Q: What does HSE06 give for a vacant As site close to the coherent, pseudomorphic In0.5Al0.5As/In0.5Ga0.5As(001) interface (6.6 angstroms inside the In0.5Ga0.5As from interface 1, at a site with 2 Ga and 2 In bonds) (remark: one site in one model; one charge is only metastable; this method missed its lab check)?
A: The ε(+2/+1) − E_VBM, In0.5Al0.5As is -0.35 eV, the trap level (+2/+1) below EC of In0.5Al0.5As is 1.69 eV, the ε(+1/0) − E_VBM, In0.5Ga0.5As is 0.77 eV, the trap level (+1/0) below EC of In0.5Ga0.5As is -0.26 eV, the ε(+1/0) − E_VBM, In0.5Al0.5As is 1 eV and the trap level (+1/0) below EC of In0.5Al0.5As is 0.34 eV.